Simulation summary

CaLuAgTe3 [R3m] | r²SCAN | formation energy -1.28 eV per atom
Fe3OF5 [#65] | r²SCAN+U | formation energy -2.38 eV per atom
ThAgNSe [#129] | HSE06 | formation energy -1.39 eV per atom
neodymium oxytungstate [#13] | r²SCAN+U | formation energy -3.22 eV per atom [experimental value: Nd2WO6 (C2/c): formation enthalpy = -2831 kJ/mol]
zinc-blende HgSe [F-43m] | vdW-DF3-opt2 | formation energy -0.14 eV per atom [experimental value: formation enthalpy = -60 kJ/mol (α, 298.15 K, third-law evaluation, gas flow vapour pressure)]
MgK4P14 [#15], nonmagnetic calculation | r²SCAN | formation energy -0.43 eV per atom
Bi2O3 [Iba2] | HSE06 | formation energy -1.10 eV per atom [experimental value: Bi2O3 (bismite, P21/c): formation enthalpy = -137.4 kcal/mol]
BeAg2Pt2 [#194] | r²SCAN | formation energy -0.32 eV per atom
NiAs-type magnesium selenide | r²SCAN+rVV10 | formation energy -1.46 eV per atom [experimental value: MgSe (NaCl type (B1), Fm-3m): formation enthalpy = -272 kJ/mol, or -1.41 eV/atom (298 K)]
KLi2YP2 [P-3m1] | r²SCAN+rVV10 | formation energy -1.06 eV per atom
InZn2PS2 [#44] | r²SCAN+rVV10 | formation energy -0.71 eV per atom
Cr2B3 [#63] | r²SCAN | formation energy -0.37 eV per atom